Calculated properties

Task: estimate the PET-MAD-S 1.6 (machine-learned potential) result for CdHgZnSe<sub>3</sub> [P3m1].
Answer: G<sub>Hill</sub> 17.54 GPa, E<sub>VRH</sub> 47.18 GPa, elastic stiffness coefficient c<sub>11</sub> 75.49 GPa, elastic stiffness coefficient c<sub>12</sub> 36.72 GPa, elastic stiffness coefficient c<sub>13</sub> 35.19 GPa and elastic stiffness coefficient c<sub>33</sub> 91.69 GPa

Q: What does PET-OMat-S (machine-learned potential) give for La<sub>2</sub>MnO<sub>4</sub> [I4/mmm] (remark: not the ground state)?
A: The G<sub>Hill</sub> is 48.40 GPa, the E<sub>VRH</sub> is 127.8 GPa, the elastic stiffness coefficient c<sub>11</sub> is 202.2 GPa, the elastic stiffness coefficient c<sub>12</sub> is 137.6 GPa, the elastic stiffness coefficient c<sub>13</sub> is 57.13 GPa and the elastic stiffness coefficient c<sub>33</sub> is 177.7 GPa.

Task: estimate the SevenNet-0 (machine-learned potential) result for RbKZn<sub>2</sub>P<sub>2</sub> [P-3m1].
Answer: G<sub>Hill</sub> 16.51 GPa, E<sub>VRH</sub> 42.37 GPa, elastic stiffness coefficient c<sub>11</sub> 78.06 GPa, elastic stiffness coefficient c<sub>12</sub> 34.91 GPa, elastic stiffness coefficient c<sub>13</sub> 13.28 GPa and elastic stiffness coefficient c<sub>33</sub> 39.97 GPa

Q: What does rVV10 give for ZrW<sub>2</sub>S<sub>5</sub>Se [Cm]?
A: The G<sub>Hill</sub> is 25.14 GPa, the E<sub>VRH</sub> is 63.51 GPa and the Voigt-Reuss-Hill Poisson ratio ν<sub>VRH</sub> is 0.263.

Task: estimate the PBEsol result for Hg5S2SeTe2 [I-4m2].
Answer: G<sub>Hill</sub> 13.77 GPa, E<sub>VRH</sub> 37.84 GPa, elastic stiffness coefficient c<sub>11</sub> 76.30 GPa, elastic stiffness coefficient c<sub>12</sub> 31.33 GPa, elastic stiffness coefficient c<sub>13</sub> 44.34 GPa and elastic stiffness coefficient c<sub>33</sub> 58.08 GPa

Q: What does SevenNet-0 (machine-learned potential) give for Y<sub>3</sub>Zn<sub>2</sub>In [P4/mmm]?
A: The G<sub>Hill</sub> is 16.96 GPa, the E<sub>VRH</sub> is 46.65 GPa, the elastic stiffness coefficient c<sub>11</sub> is 83.65 GPa, the elastic stiffness coefficient c<sub>12</sub> is 49.90 GPa, the elastic stiffness coefficient c<sub>13</sub> is 53.94 GPa and the elastic stiffness coefficient c<sub>33</sub> is 77.10 GPa.

Q: What does PET-OMat-S (machine-learned potential) give for Zn<sub>3</sub>InAlSe<sub>6</sub> [R3]?
A: The G<sub>Hill</sub> is 21.30 GPa, the E<sub>VRH</sub> is 53.68 GPa, the elastic stiffness coefficient c<sub>11</sub> is 64.48 GPa, the elastic stiffness coefficient c<sub>12</sub> is 25.89 GPa, the elastic stiffness coefficient c<sub>13</sub> is 17.70 GPa and the elastic stiffness coefficient c<sub>33</sub> is 84.66 GPa.

Q: What does PET-OMat-S (machine-learned potential) give for NiBiIn4 [P4/mmm]?
A: The G<sub>Hill</sub> is 15.79 GPa, the E<sub>VRH</sub> is 42.68 GPa, the elastic stiffness coefficient c<sub>11</sub> is 71.72 GPa, the elastic stiffness coefficient c<sub>12</sub> is 35.94 GPa, the elastic stiffness coefficient c<sub>13</sub> is 32.48 GPa and the elastic stiffness coefficient c<sub>33</sub> is 88.06 GPa.

Task: estimate the EAM (force field) result for TiTaMoAl [F-43m].
Answer: G<sub>Hill</sub> 41.35 GPa, E<sub>VRH</sub> 112.5 GPa, elastic stiffness coefficient c<sub>11</sub> 162.3 GPa, elastic stiffness coefficient c<sub>12</sub> 121.2 GPa, elastic stiffness coefficient c<sub>44</sub> 65.79 GPa and Voigt-Reuss-Hill Poisson ratio ν<sub>VRH</sub> 0.361

Task: estimate the rigid-ion Morse (force field) result for Sr5BaO6 [C2/m].
Answer: G<sub>Hill</sub> 38.72 GPa, E<sub>VRH</sub> 98.44 GPa, Voigt-Reuss-Hill Poisson ratio ν<sub>VRH</sub> 0.271, longitudinal wave velocity of the polycrystalline aggregate 4.838 km s⁻¹, polycrystalline shear wave velocity 2.711 km s⁻¹ and Debye temperature (elastic) 345.1 K

Task: estimate the PET-OMat-S (machine-learned potential) result for MoVC [P21/m].
Answer: G<sub>Hill</sub> 115.2 GPa, E<sub>VRH</sub> 295.4 GPa, Voigt-Reuss-Hill Poisson ratio ν<sub>VRH</sub> 0.282, longitudinal wave velocity of the polycrystalline aggregate 7.143 km s⁻¹, polycrystalline shear wave velocity 3.932 km s⁻¹ and Debye temperature (elastic) 573.0 K

Task: estimate the MACE-MPA-0 (machine-learned potential) result for MoPdGe [P-62m] (remark: doubtful: it relaxed to a cell whose proportions differ from the given one's by over 8%).
Answer: G<sub>Hill</sub> 65.07 GPa, E<sub>VRH</sub> 176.2 GPa, elastic stiffness coefficient c<sub>11</sub> 290.3 GPa, elastic stiffness coefficient c<sub>12</sub> 152.6 GPa, elastic stiffness coefficient c<sub>13</sub> 183.1 GPa and elastic stiffness coefficient c<sub>33</sub> 207.8 GPa

Task: estimate the PBEsol result for RbLiGeF<sub>6</sub> [P312].
Answer: G<sub>Hill</sub> 13.43 GPa, E<sub>VRH</sub> 34.73 GPa, elastic stiffness coefficient c<sub>11</sub> 49.13 GPa, elastic stiffness coefficient c<sub>12</sub> 20.05 GPa and elastic stiffness coefficient c<sub>13</sub> 17.17 GPa

Task: estimate the PET-OMAD-S (machine-learned potential) result for B2 ScCu [Pm-3m].
Answer: G<sub>Hill</sub> 40.73 GPa, E<sub>VRH</sub> 106.2 GPa, elastic stiffness coefficient c<sub>11</sub> 126.0 GPa, elastic stiffness coefficient c<sub>12</sub> 72.51 GPa, elastic stiffness coefficient c<sub>44</sub> 53.98 GPa and largest normal-mode wavenumber at the simulation cell's Brillouin-zone center 228.9 1/cm

Task: estimate the N12 result for Na<sub>4</sub>OCl<sub>2</sub> [I4/mmm].
Answer: G<sub>Hill</sub> 18.21 GPa, E<sub>VRH</sub> 45.49 GPa, elastic stiffness coefficient c<sub>11</sub> 61.76 GPa, elastic stiffness coefficient c<sub>12</sub> 11.21 GPa and elastic stiffness coefficient c<sub>13</sub> 16.08 GPa

Task: estimate the LDA result for CsCl-type CsI [Pm-3m] (at 0.5 GPa).
Answer: G<sub>Hill</sub> 11.16 GPa, E<sub>VRH</sub> 28.12 GPa, elastic stiffness coefficient c<sub>11</sub> 32.28 GPa, elastic stiffness coefficient c<sub>12</sub> 13.08 GPa and elastic stiffness coefficient c<sub>44</sub> 12.35 GPa
In experiments on CsI (CsCl type, Pm-3m) at ambient pressure, the shear modulus is 7.24 GPa (298 K, Hill average of measured single-crystal constants, ultrasonic pulse) and the C44 is 6.3 GPa (single crystal, 298 K). In experiments on CsI (Pm-3m) at ambient pressure, the C11 is 24.5 GPa (single crystal, 293 K, ultrasonic) and the C12 is 6.7 GPa (single crystal, 298 K, adiabatic). In experiments on CsI (cubic, Pm-3m) at ambient pressure, the Young's modulus is 18 GPa (293 K, polycrystal average from single-crystal data).